First-principles data

r2SCAN+rVV10 run on Cd1 Gd1 K1 Te3 (Cmcm) finished: hull distance = 18 meV/atom, cohesion energy = 3.59 eV per atom, ρ = 5.61 g/cm^3, SOC-corrected formation energy = -1.240 eV per atom
r2SCAN+rVV10 run on Gd1 K1 Se2 (R-3m) finished: hull distance = 0.0 meV/atom, cohesion energy = 4.68 eV per atom, ρ = 5.05 g/cm^3
r2SCAN+rVV10 run on Ho2 Na3 Pr1 Se6 (C2/m) finished: a-axis hole mass m_h,a = 0.70 m₀, hole effective mass along the b axis = 0.70 m₀, hole effective mass perpendicular to the ab plane = 1.8 m₀
DFT-r2SCAN run on Ag2 Hf1 O6 Te1 (R3) finished: volume per atom = 13.9 Å3/atom
r2SCAN+U shifted to the HSE06 gap run on Co1 Mg1 O4 Sn1 (Imma) finished: long-wavelength index of refraction = 1.87, high-frequency dielectric constant = 3.50, refractive index n (λ = 589 nm) = 1.91, static electronic birefringence = 0.035, 589 nm birefringence = 0.038, ν_d = 34
DFT-r2SCAN run on Ge2 Ru3 V2 (R3m) finished: hydrostatic pressure coefficient of the energy gap = -4.0 meV/GPa, calculated ∂E_g/∂(ln V) = 0.91 eV, calculated V(∂E_g^dir/∂V) = 0.12 eV, bulk modulus (K) = 229 GPa
DFT-r2SCAN run on Fe9 Nb2 Zr1 (R-3m) finished: avg. Bader charge (Zr) = 1.62 e, avg. Bader charge (Nb) = 0.90 e, avg. Bader charge (Fe) = -0.38 e
r2SCAN+rVV10 run on Ga3AsTe3 (Cm) finished: Ga 4s PDOS at E_F (states/eV/Ga atom) = 0.00, Ga 4p PDOS at E_F (states/eV/Ga atom) = 0.00, As 4s PDOS at E_F (states/eV/As atom) = 0.00, As 4p PDOS at E_F (states/eV/As atom) = 0.002, Te 5s PDOS at E_F (states/eV/Te atom) = 0.00, Te 5p PDOS at E_F (states/eV/Te atom) = 0.012
r2SCAN+rVV10 run on I1 Nd1 S1 (R-3m) finished: conduction-band effective mass parallel to the ab plane = 0.93 m₀, electron mass parallel to the c-axis = 11 m₀
r2SCAN+SOC run on Ge1 O2 (C222_1) finished: valence-band spin-splitting energy = 1 meV, conduction-band spin splitting = 0.00 meV
DFT-r2SCAN run on O9 W2 Y2 (Pbcn) finished: closest W–O contact distance = 1.75 angstrom, closest Y–O contact distance = 2.19 angstrom
r2SCAN+rVV10 shifted to the HSE06 gap run on F6 H2 Pb1 (C2/c) finished: long-wavelength index of refraction = 1.60, high-frequency dielectric constant = 2.55, refractive index n (λ = 589 nm) = 1.62, static electronic birefringence = 0.065, 589 nm birefringence = 0.067, ν_d = 30
DFT-r2SCAN run on Ba1 Pd1 Pt2 Si2 (P-3m1) finished: real part of the dielectric function at 633 nm = -0.12, dielectric loss factor ε″ at 633 nm wavelength = 12
DFT-r2SCAN run on Au1 Ca1 Sc1 Se3 (P2_1/m) finished: CIE L* = 64, a* coordinate in CIELAB color space = 0.00, CIELAB b* = -3, C*_ab = 3
DFT-r2SCAN run on CaZnIn4 (Cmcm) finished: interband part of Im ε(ω) at a photon energy of 0.5 eV = 152, interband part of Im ε(ω) at a photon energy of 0.75 eV = 84, interband part of Im ε(ω) at a photon energy of 1 eV = 52, interband part of Im ε(ω) at a photon energy of 1.25 eV = 40, interband part of Im ε(ω) at a photon energy of 1.5 eV = 37, interband part of Im ε(ω) at a photon energy of 2 eV = 25
DFT-r2SCAN run on Ga1 Ir1 La2 (P2_1/m) finished: number of 4s electrons per gallium atom in filled states = 1.3, occupied Ga 4s band center relative to the Fermi level = -6.16 eV, number of 4p electrons per gallium atom in filled states = 2.0, occupied Ga 4p band center relative to the Fermi level = -1.93 eV